Simulation summary

| Crystal | Space group | System | Method | Result |
|---|---|---|---|---|
| triclinic Cd3O8P2 | No. 2 | - | PBEsol | polycrystalline transverse sound velocity 2.079 km/s; Debye temperature (elastic) 294.6 K |
| tetragonal CrMoN2 | No. 123 | at 3 GPa | LDA | magnetization M 0.4 Bohr magnetons per atom |